First-principles data

Task: estimate the r2SCAN+rVV10 result for amorphous Nb78Ta15Ti7 oxide (remark: a learned potential made the glass).
Answer: harmonic heat capacity at 500 K 0.535 J g⁻¹ K⁻¹ and harmonic heat capacity at 600 K 0.554 J g⁻¹ K⁻¹

Task: estimate the r2SCAN+rVV10 result for amorphous C85H15 at 2.180 g/cm³ (remark: a learned potential made the glass).
Answer: harmonic heat capacity at 100 K 0.135 J g⁻¹ K⁻¹, harmonic heat capacity at 150 K 0.284 J g⁻¹ K⁻¹, harmonic heat capacity at 200 K 0.455 J g⁻¹ K⁻¹, harmonic heat capacity at 250 K 0.631 J g⁻¹ K⁻¹, harmonic heat capacity at 300 K 0.804 J g⁻¹ K⁻¹ and harmonic heat capacity at 400 K 1.11 J g⁻¹ K⁻¹

Task: estimate the r2SCAN+rVV10 result for melt-quenched amorphous Hf₀.₉Al₀.₁O₁.₉₅ (remark: a learned potential made the glass).
Answer: harmonic heat capacity at 100 K 0.118 J g⁻¹ K⁻¹, harmonic heat capacity at 150 K 0.176 J g⁻¹ K⁻¹, harmonic heat capacity at 200 K 0.222 J g⁻¹ K⁻¹, harmonic heat capacity at 250 K 0.257 J g⁻¹ K⁻¹, harmonic heat capacity at 300 K 0.283 J g⁻¹ K⁻¹ and harmonic heat capacity at 400 K 0.316 J g⁻¹ K⁻¹

Q: What does r2SCAN+rVV10 give for melt-quenched amorphous Zr₀.₃₆Ti₀.₂₇Hf₀.₂₂Y₀.₁₅O₁.₉₂₅ (remark: a learned potential made the glass)?
A: The harmonic heat capacity at 500 K is 0.503 J g⁻¹ K⁻¹ and the harmonic heat capacity at 600 K is 0.520 J g⁻¹ K⁻¹.

Q: What does r2SCAN+rVV10 give for melt-quenched amorphous Sn₀.₅₂In₀.₄₈O₁.₇₆ (remark: a learned potential made the glass)?
A: The harmonic heat capacity at 500 K is 0.427 J g⁻¹ K⁻¹ and the harmonic heat capacity at 600 K is 0.441 J g⁻¹ K⁻¹.

Task: estimate the r2SCAN+rVV10 result for melt-quenched amorphous C-H-Si (15 at.% H and 14 at.% Si, balance C, density 2.812 g/cm³) (remark: a learned potential made the glass; the glass is under strong stress).
Answer: harmonic heat capacity at 500 K 1.21 J g⁻¹ K⁻¹ and harmonic heat capacity at 600 K 1.36 J g⁻¹ K⁻¹

Q: What does r2SCAN+rVV10 give for melt-quenched amorphous Ge₀.₁₄Sb₀.₃₆Te₀.₅ (remark: a learned potential made the glass)?
A: The harmonic heat capacity at 500 K is 0.210 J g⁻¹ K⁻¹ and the harmonic heat capacity at 600 K is 0.210 J g⁻¹ K⁻¹.

Q: What does r2SCAN+rVV10 give for melt-quenched amorphous Ge₀.₁₁Si₀.₂₃Te₀.₆₆ (remark: a learned potential made the glass)?
A: The harmonic heat capacity at 100 K is 0.175 J g⁻¹ K⁻¹, the harmonic heat capacity at 150 K is 0.205 J g⁻¹ K⁻¹, the harmonic heat capacity at 200 K is 0.221 J g⁻¹ K⁻¹, the harmonic heat capacity at 250 K is 0.231 J g⁻¹ K⁻¹, the harmonic heat capacity at 300 K is 0.237 J g⁻¹ K⁻¹ and the harmonic heat capacity at 400 K is 0.243 J g⁻¹ K⁻¹.

Q: What does r2SCAN+rVV10 give for melt-quenched amorphous Hf₀.₅₉Ti₀.₄₁O₂ (remark: a learned potential made the glass)?
A: The harmonic heat capacity at 100 K is 0.139 J g⁻¹ K⁻¹, the harmonic heat capacity at 150 K is 0.214 J g⁻¹ K⁻¹, the harmonic heat capacity at 200 K is 0.275 J g⁻¹ K⁻¹, the harmonic heat capacity at 250 K is 0.320 J g⁻¹ K⁻¹, the harmonic heat capacity at 300 K is 0.354 J g⁻¹ K⁻¹ and the harmonic heat capacity at 400 K is 0.397 J g⁻¹ K⁻¹.

Q: What does r2SCAN+rVV10 give for melt-quenched amorphous Ta₀.₅₅Hf₀.₂₇Al₀.₁₈O₂.₁₈₅ (remark: a learned potential made the glass)?
A: The harmonic heat capacity at 500 K is 0.369 J g⁻¹ K⁻¹ and the harmonic heat capacity at 600 K is 0.384 J g⁻¹ K⁻¹.

Task: estimate the r2SCAN+rVV10 result for melt-quenched amorphous In₀.₃₈Ga₀.₃₅Sn₀.₂₇O₁.₆₄ (remark: a learned potential made the glass).
Answer: harmonic heat capacity at 500 K 0.467 J g⁻¹ K⁻¹ and harmonic heat capacity at 600 K 0.482 J g⁻¹ K⁻¹

Q: What does r2SCAN meta-GGA give for a-W₀.₅₂Ni₀.₃₇Al₀.₁₁ (remark: a learned potential made the glass; some cells are partly ordered)?
A: The harmonic heat capacity at 500 K is 0.202 J g⁻¹ K⁻¹ and the harmonic heat capacity at 600 K is 0.204 J g⁻¹ K⁻¹.

Task: estimate the r2SCAN+rVV10 result for melt-quenched amorphous Ge₀.₂₅Te₀.₂Se₀.₅₅ (remark: a learned potential made the glass).
Answer: harmonic heat capacity at 100 K 0.201 J g⁻¹ K⁻¹, harmonic heat capacity at 150 K 0.238 J g⁻¹ K⁻¹, harmonic heat capacity at 200 K 0.256 J g⁻¹ K⁻¹, harmonic heat capacity at 250 K 0.266 J g⁻¹ K⁻¹, harmonic heat capacity at 300 K 0.272 J g⁻¹ K⁻¹ and harmonic heat capacity at 400 K 0.278 J g⁻¹ K⁻¹

Task: estimate the r2SCAN meta-GGA result for a-Fe₀.₅₉Co₀.₀₉B₀.₃₂ (remark: a learned potential made the glass).
Answer: harmonic heat capacity at 500 K 0.549 J g⁻¹ K⁻¹ and harmonic heat capacity at 600 K 0.562 J g⁻¹ K⁻¹

Task: estimate the r2SCAN meta-GGA result for a-Ti₀.₆₃W₀.₂₃B₀.₁₄ (remark: a learned potential made the glass; some cells are partly ordered).
Answer: harmonic heat capacity at 500 K 0.322 J g⁻¹ K⁻¹ and harmonic heat capacity at 600 K 0.327 J g⁻¹ K⁻¹

Q: What does r2SCAN+rVV10 give for melt-quenched amorphous Sn₀.₅₇Ga₀.₂₃Ge₀.₂O₁.₈₈₅ (remark: a learned potential made the glass)?
A: The harmonic heat capacity at 500 K is 0.494 J g⁻¹ K⁻¹ and the harmonic heat capacity at 600 K is 0.512 J g⁻¹ K⁻¹.

Q: What does r2SCAN meta-GGA give for melt-quenched amorphous Ni₀.₅₄Si₀.₃₄B₀.₁₂ (remark: a learned potential made the glass)?
A: The harmonic heat capacity at 100 K is 0.248 J g⁻¹ K⁻¹, the harmonic heat capacity at 150 K is 0.359 J g⁻¹ K⁻¹, the harmonic heat capacity at 200 K is 0.428 J g⁻¹ K⁻¹, the harmonic heat capacity at 250 K is 0.472 J g⁻¹ K⁻¹, the harmonic heat capacity at 300 K is 0.500 J g⁻¹ K⁻¹ and the harmonic heat capacity at 400 K is 0.533 J g⁻¹ K⁻¹.

Task: estimate the r2SCAN+rVV10 result for melt-quenched amorphous Si-H (21 at.% H, balance Si, density 2.191 g/cm³) (remark: a learned potential made the glass).
Answer: harmonic heat capacity at 100 K 0.307 J g⁻¹ K⁻¹, harmonic heat capacity at 150 K 0.478 J g⁻¹ K⁻¹, harmonic heat capacity at 200 K 0.616 J g⁻¹ K⁻¹, harmonic heat capacity at 250 K 0.717 J g⁻¹ K⁻¹, harmonic heat capacity at 300 K 0.790 J g⁻¹ K⁻¹ and harmonic heat capacity at 400 K 0.882 J g⁻¹ K⁻¹

Task: estimate the r2SCAN+rVV10 result for melt-quenched amorphous Hf₀.₄₉Zr₀.₂₉Al₀.₂₂O₁.₈₉ (remark: a learned potential made the glass).
Answer: harmonic heat capacity at 500 K 0.423 J g⁻¹ K⁻¹ and harmonic heat capacity at 600 K 0.439 J g⁻¹ K⁻¹

Task: estimate the r2SCAN meta-GGA result for a-Zr₀.₃₉Cu₀.₃₃Ti₀.₂₈ (remark: a learned potential made the glass; some cells are partly ordered).
Answer: harmonic heat capacity at 500 K 0.350 J g⁻¹ K⁻¹ and harmonic heat capacity at 600 K 0.352 J g⁻¹ K⁻¹

Q: What does r2SCAN+rVV10 give for melt-quenched amorphous silicon magnesium boron oxynitride (Mg/(Si+Mg+B) = 0.23, B/(Si+Mg+B) = 0.16, N/(N+O) = 0.47) (remark: a learned potential made the glass)?
A: The harmonic heat capacity at 100 K is 0.228 J g⁻¹ K⁻¹, the harmonic heat capacity at 150 K is 0.393 J g⁻¹ K⁻¹, the harmonic heat capacity at 200 K is 0.539 J g⁻¹ K⁻¹, the harmonic heat capacity at 250 K is 0.662 J g⁻¹ K⁻¹, the harmonic heat capacity at 300 K is 0.765 J g⁻¹ K⁻¹ and the harmonic heat capacity at 400 K is 0.920 J g⁻¹ K⁻¹.

Task: estimate the r2SCAN+rVV10 result for melt-quenched amorphous Al₀.₇₂Si₀.₂₂Ba₀.₀₆O₁.₅₈ (remark: a learned potential made the glass).
Answer: harmonic heat capacity at 100 K 0.226 J g⁻¹ K⁻¹, harmonic heat capacity at 150 K 0.373 J g⁻¹ K⁻¹, harmonic heat capacity at 200 K 0.502 J g⁻¹ K⁻¹, harmonic heat capacity at 250 K 0.609 J g⁻¹ K⁻¹, harmonic heat capacity at 300 K 0.696 J g⁻¹ K⁻¹ and harmonic heat capacity at 400 K 0.818 J g⁻¹ K⁻¹

Task: estimate the r2SCAN meta-GGA result for a-Fe₀.₆₅Ni₀.₁₉B₀.₁₆ (remark: a learned potential made the glass).
Answer: harmonic heat capacity at 100 K 0.237 J g⁻¹ K⁻¹, harmonic heat capacity at 150 K 0.332 J g⁻¹ K⁻¹, harmonic heat capacity at 200 K 0.388 J g⁻¹ K⁻¹, harmonic heat capacity at 250 K 0.422 J g⁻¹ K⁻¹, harmonic heat capacity at 300 K 0.443 J g⁻¹ K⁻¹ and harmonic heat capacity at 400 K 0.468 J g⁻¹ K⁻¹

Task: estimate the r2SCAN+rVV10 result for melt-quenched amorphous Zn₀.₇₄Sn₀.₂₆O₁.₂₆ (remark: a learned potential made the glass).
Answer: harmonic heat capacity at 100 K 0.207 J g⁻¹ K⁻¹, harmonic heat capacity at 150 K 0.297 J g⁻¹ K⁻¹, harmonic heat capacity at 200 K 0.365 J g⁻¹ K⁻¹, harmonic heat capacity at 250 K 0.414 J g⁻¹ K⁻¹, harmonic heat capacity at 300 K 0.449 J g⁻¹ K⁻¹ and harmonic heat capacity at 400 K 0.493 J g⁻¹ K⁻¹